Calculated properties

Task: estimate the GGA-PBE result for the (110) face of NaCl-type LaAs (6.6 Å thick film).
Answer: density of states within about 0.2 eV of the Fermi level 0.550 states/eV per atom

Task: estimate the BLYP result for CaSr7 (Fm-3m, No. 225) (remark: doubtful: it includes the strain energy of another functional's geometry).
Answer: energy of mixing from Sr and Ca in the Fm-3m structure 8.960 meV/atom